Computed values

Within r2SCAN+rVV10, Cd₄HgTe₅ in R3m is found to have a magnetic moment of 0.00 μB/atom.
Within r2SCAN+U, FeO₅ScZn₂ in Pc is found to have a magnetic moment of 0.00 μB/atom.